| Crystal | Space group | Functional | Volumetric mass density [g/cm^3] | E_compound − E_competing phases [meV/atom] | Cohesive energy per atom [eV atom⁻¹] | Total density of states (TDOS) at EF [per eV per atom] |
|---|---|---|---|---|---|---|
| La3Rh2Sb3 | R-3m | r2SCAN | 7.42 | 37 | 4.96 | 0.89 |